We ran rev-vdW-DF2 on MoReSe4 in P-6m2, no. 187 (at 1.5 GPa) and found that its volumetric change is -3.386 %.

When ordered Ge0.7Si0.3 in R3m, no. 160 (at 2 GPa) is calculated with PBE, the volumetric change is -2.721 %.

When Tl2Pb2CuO6 in I4/mmm, no. 139 (at 5 GPa) is calculated with PBE, the volumetric change is -5.232 %.

When Ni2In-type dicobalt germanide (at 6 GPa) is calculated with PBE, the volumetric change is -2.737 %.